Compound & Symmetry & Case & Theory & Remark & Result \\
\hline
c-boron arsenide & - & $\mathrm{Mn_{B}}$ defect, minimum-energy configuration at every charge state & DFT-HSE06 & not checked against measurements & change in formation energy at a hydrostatic volume change of -1.5% (charge 0) 234 meV; change in formation energy at a hydrostatic volume change of +1.5% (charge 0) -229 meV; change in formation energy at -2% biaxial strain in the (001) plane in the most favourable orientation (charge 0) 347 meV; change in formation energy at +2% biaxial strain in the (001) plane in the most favourable orientation (charge 0) -654 meV; change in formation energy at -1% strain under uniaxial stress along [110] in the most favourable orientation (charge 0) 35 meV; change in formation energy at +1% strain under uniaxial stress along [110] in the most favourable orientation (charge 0) -168 meV \\
otherwise clean InSb(110) & - & reaction C2H5* → H* + C2H4(g) (β-hydride elimination; the group's β H atom goes to a surface Sb atom that is three or more bonds from its site) at two bonded surface atoms (In-C2H5 and bare Sb), 1.80 nm² cell & r2SCAN+rVV10 & - & Bader charge of the reacting In atom at the transition state 0.63 e; Bader charge of the reacting Sb atom at the transition state -0.19 e; Bader charge of the reacting H atom at the transition state -0.18 e \\
a-In-Sn-O (In:Sn = 5:1) containing an H_i defect & - & no. of sampled sites that can trap electrons: 18, Fermi level position: CBM & DD-PBE0 & a learned potential made the glass; not checked against measurements & share of sites whose stable charge is +1 100 % \\
magnesium oxide & Fm$\bar{3}$m & nearest-neighbor $\mathrm{Al_{Mg}}$–$\mathrm{H_{i}}$ pair, charge +1, spin 1/2, about Cs symmetry, nucleus: Mg with 1 H at 1.84 Å and 6 O at 2.03 to 2.43 Å, 1.84 Å from the atom with the most spin & PBEsol on HSE06 geometries & this charge is never the stable one & quadrupole coupling eQVzz/h of ²⁵Mg 3.60 MHz; net spin on the atom (in its Voronoi cell) 0.005 electrons \\
initially bare monoclinic WO3(001), after replacing 1.8 O per nm² by 2 Cl each & - & 1.08 nm² cell & rev-vdW-DF2//r2SCAN+rVV10 & - & shift of the vacuum level from the unmodified surface (against the potential deep in the slab) 0.30 eV \\
O vacancy near the SiO$_{2}$/Si$_{0.75}$Ge$_{0.25}$(001) interface, with Si$_{0.75}$Ge$_{0.25}$ strained to Si & - & 5.7 Å into the amorphous SiO2 from interface 1, total charge 0, reaction: Si-Si + a free H atom → Si• + H-Si, or a bridge of H & r2SCAN+rVV10 & one path at one site in one model; the start is hardly a minimum; not checked against measurements & forward barrier 0.01 eV; reaction energy (final less initial state) -1.64 eV \\
titanium & P6$_{3}$/mmc & freestanding 1.39-nm-thick (0001)-oriented thin film, 6-layer slab & DFT-r2SCAN & magnetic here, unlike the bulk, perhaps spuriously & relaxed interlayer spacing (layers 1 and 2 from the top) 2.198 Å; relaxed interlayer spacing (layers 2 and 3 from the top) 2.413 Å; relaxed interlayer spacing (layers 3 and 4 from the top) 2.268 Å \\
hafnium oxide & Pca2$_{1}$ & nearest-neighbor $\mathrm{Si_{Hf}}$–$\mathrm{Y_{Hf}}$ pair, charge 0, spin 1/2, about C1 symmetry, nucleus: Si with 4 O at 1.67 to 1.71 Å, part of the defect, 2.77 Å from the atom with the most spin & r2SCAN on HSE06 geometries & a lower, rearranged state exists; the electron may be partly the host's own & net spin on the atom (in its Voronoi cell) -0.002 electrons \\
gaseous InHI & - & name: hydridoiodoindium & binary-encounter-Bethe (BEB) theory on G0W0 levels//ωB97X-D3(BJ) & this method missed its lab check & peak total electron-impact ionization cross section 10.9 Å² \\
alpha-alumina & - & nearest-neighbor $\mathrm{Mg_{Al}}$–$\mathrm{Mg_{Al}}$ pair, minimum-energy configuration at every charge state & DFT-HSE06 & the spin is unsure; the supercell may bias an open shell's anisotropy; not checked against measurements & change in formation energy at a hydrostatic volume change of -1.5% (charge +1, Fermi level at the valence band top) 280 meV; change in formation energy at a hydrostatic volume change of +1.5% (charge +1, Fermi level at the valence band top) -283 meV; change in formation energy at -1% strain under uniaxial stress along [100] in the most favourable orientation (charge +1, Fermi level at the valence band top) 90 meV; change in formation energy at +1% strain under uniaxial stress along [100] in the most favourable orientation (charge +1, Fermi level at the valence band top) -118 meV \\
WO(CH$_{3}$)$_{2}$F$_{2}$ + Al(CH$_{3}$)$_{3}$ → WO(CH$_{3}$)$_{3}$F + Al(CH$_{3}$)$_{2}$F (gas-phase ligand exchange) & - & - & transition-state theory with Eckart tunneling on ωB97M-V//ωB97X-D3(BJ) & not checked against measurements; in ωB97M-V at 300 °C it's limited by collisions, so only an upper bound; overstated, as the saddle lies below the reactants & log10 of the reaction probability per collision (100 °C, high-pressure limit) 0.0; log10 of the reaction probability per collision (200 °C, high-pressure limit) 0.0; log10 of the reaction probability per collision (300 °C, high-pressure limit) -0.2; log10 of the reaction probability per collision (400 °C, high-pressure limit) -0.7 \\
C-type (bixbyite) In$_{2}$O$_{3}$(111) without adsorbates & - & C atom (bonded to 3 H and Si; C-Si 1.85 Å) of intact adsorbed SiMe2(NMe2)2, surface concentration Γ = 0.56 nm⁻² & HSE06 ΔSCF on r2SCAN+rVV10 geometries & its lab check passed, but had no case like this & core-level C 1s binding energy (from the vacuum level of the adsorbate-free surface, calibrated to one measured line) 289.65 eV \\
a free-standing (101) film of 6 cation layers cut from tetragonal (P42/nmc) ZrO2 & - & indexed on a 3.6 × 3.6 × 5.2 Å cell, with 2 H2O taken up on each face, doped with 2 N for O and 1 O vacancy per 45 Å² cell, dopants in the outermost cation layer & LDA on r2SCAN+rVV10 geometries & not checked against measurements; sensitive to the arrangement of H & change on doping in the vacuum-level step (face near the dopants minus far face) -0.28 eV \\
hexagonal lanthanum oxide & P$\bar{3}$m1 & nearest-neighbor $\mathrm{Al_{La}}$–$\mathrm{N_{O}}$ pair, charge state -1, at the O site coordinated by 4 La at 2.37–2.45 Å & DFT-r2SCAN & such values missed their lab check, which had only other elements & initial-state La 3d binding-energy shift from the perfect crystal (one atom 2.7 Å from the defect's centre) -0.26 eV; initial-state La 3d binding-energy shift from the perfect crystal (mean over 2 atoms 3.1 Å from the defect's centre) -0.20 eV; initial-state La 3d binding-energy shift from the perfect crystal (mean over 2 atoms 3.8 Å from the defect's centre) -0.10 eV; initial-state La 3d binding-energy shift from the perfect crystal (one atom 3.9 Å from the defect's centre) 0.04 eV; initial-state La 3d binding-energy shift from the perfect crystal (mean over 2 atoms 5.7 Å from the defect's centre) -0.40 eV \\
amorphous indium gallium zinc oxide with an atomic ratio of In:Ga:Zn = 3:2:1 & - & O atom (bonded to 2 In and 1 Ga; 2.65 Å from the defect) at interstitial H (charge -1; as H on metal; nearest metals Ga at 1.7 Å, In at 2.1 Å, In at 2.1 Å, In at 2.9 Å and Ga at 3.2 Å) & DFT-r2SCAN & such values missed their lab check; a learned potential made the glass; usually not the lowest form at this charge & quadrupole coupling C_Q of ¹⁷O 6.02 MHz; field-gradient asymmetry η 0.37 \\
O$_{3}$ on a Ge(100)-(2×1) slab whose dimers each hold one SH and one H, with all SH on the same side of the row & - & molecular adsorption, coverage 0.78 nm⁻² & r2SCAN+rVV10 & at best metastable, as a reacted form is lower in r2SCAN+rVV10; a bond of the surface opens & shortest bond from adsorbate O to surface Ge 1.83 Å; shortest hydrogen bond (S-H···O, from the surface's H to the acceptor) 2.27 Å; largest change in O-O bond length on adsorption 0.227 Å \\